{"formula": "In3P2As", "sg": "Pmn21", "xc": "GGA-PBEsol", "Voigt–Reuss–Hill shear modulus [GPa]": 30.33, "E_Hill [GPa]": 78.43, "VRH Poisson's ratio": 0.293, "calculated Vickers hardness (empirical relation) [GPa]": 4.580, "polycrystalline longitudinal sound velocity [km/s]": 4.518}
{"formula": "GaIn2N5Sc2", "sg": "Immm, #71", "case": "(010) surface, 9.1 Å slab", "xc": "HSE06", "E_surf [J/m^2]": 0.96}
{"formula": "MgO3V", "sg": "Cmcm, #63", "case": "sulfur at the oxygen position (S_O) (2-fold site), 1 of 24 replaced", "xc": "mBEEF", "total magnetic moment per cell [Bohr magnetons]": 8, "largest on-site spin moment [Bohr magnetons]": 1.163}
{"formula": "Pd2Si2Sr", "sg": "I4/mmm, #139", "case": "(100) surface, 4.3 Å slab", "xc": "HSEsol", "work function [eV]": 3.54}